Simulation summary

formula & symmetry & case & method & remark & result \\
\hline
NbVP2 & Imm2 & (010) surface, 9.9 Å film & PBE & - & γ$_{surf}$ 2.60 J/m2 \\
TiZrPTe2 & R3m & - & PBE+D3(BJ) & - & a-axis length 3.691 Å; c-axis length 28.15 Å; calculated density 6.378 g/cm3; nearest-neighbor distance averaged over all atoms 2.639 Å; mean layer spacing 9.384 Å \\
tetragonal Ni$_6$AlSi & P4/mmm & - & PBE & - & V/N 11.1 Å³ per atom \\
(010)-oriented monoclinic Mg$_2$Zn$_4$S$_3$Te$_3$ surface & Cm & film thickness 12.4 Å & HSE06@PBE & - & E$_{vac}$ − E$_{VBM}$ 5.95 eV \\
(010)-oriented monoclinic SrCaZn$_4$P$_4$ surface & C2/m & film thickness 8.0 Å & PBEsol & - & conduction band minimum below the vacuum level 2.82 eV \\
3R-InSe & - & Zn$_\text{In}$ defect (site 1 of 2), substituted fraction x = 1/14 & PBE+D3(BJ) & doubtful & substitutional energy 0.53 eV \\
trigonal CdZn$_2$S$_2$Te & P3m1 & Sb$_\text{S}$ defect (site 1 of 4), substituted fraction x = 1/12 & PBEsol & - & substitutional energy 2.02 eV \\
(110)-oriented tetragonal AgSn$_2$ surface & I4/mmm & film thickness 11.4 Å & PBEsol & - & γ$_{surf}$ 0.59 J/m2 \\